First-principles data

Formula, Space group, System, Theory, Result
Al₂GeSe, I4̄2d, -, r2SCAN meta-GGA, calculated least direct gap 1.72 eV
BiPd₄Mg₃, R3̄m, -, r2SCAN meta-GGA, net moment 0.0 μB/atom
NaLaScSbO6, P21, temperature: 300, r2SCAN meta-GGA, lattice thermal conductivity in its best direction at 300 K by the Boltzmann equation in r2SCAN 3.54 W/(m K); mean lattice thermal conductivity with one isotope of each element at 300 K by the Boltzmann equation in r2SCAN 3.08 W/(m K); share of the heat-carrying phonons' scattering that is by four-phonon collisions at 300 K by the Boltzmann equation in r2SCAN 11.0 %; free path beyond which half of the heat is carried at 300 K by the Boltzmann equation in r2SCAN 33.5 nm; lattice thermal conductivity along a at 300 K by the Boltzmann equation in r2SCAN 3.31 W/(m K); lattice thermal conductivity along b at 300 K by the Boltzmann equation in r2SCAN 3.54 W/(m K)
ordered Ba₀.₇₅Sr₀.₂₅O, Pm3̄m, -, HSE06 hybrid DFT, calculated least direct gap 3.46 eV